Calculated properties

r²SCAN gives an O atom (bonded to 2 In and 2 Zn; 3.34 Å from the defect) at interstitial H (charge -1; as a hydroxyl; nearest metals Ga at 2.4 Å, Zn at 2.8 Å, In at 2.9 Å, Ga at 3.0 Å and Ga at 3.2 Å) in a-InGaZnO₄ at a low density of 5.24 g/cm³ (remark: such values missed their lab check; a learned potential made the glass; it may ionize in a larger cell; metals trap two of the electrons, and in HSE06 such forms are almost never as stable as charge +1; includes a lasting rearrangement of the glass) a C_Q(¹⁷O) of 2.58 MHz and a η (EFG) of 0.62.